At the r²SCAN level, cadmium incorporated on the yttrium sublattice in YAG (Al5Y3O12) shows a net atomic charge of Cd from Bader analysis, defect charge state -1 of 1.34 e.